Calculated properties

Within r²SCAN+rVV10, SiGe₂Sb₃Te₉ in Cm (remark: doubtful: it includes the strain energy of another functional's geometry) is found to have an energy relative to the composition-weighted average of GeSbTe₃ and SiSbTe₃ in their R3m forms of -4.4 meV per atom.
Within r²SCAN+rVV10, Si₂GeSb₃Te₉ in Cm (remark: doubtful: it includes the strain energy of another functional's geometry) is found to have an energy relative to the composition-weighted average of GeSbTe₃ and SiSbTe₃ in their R3m forms of -5.71 meV per atom.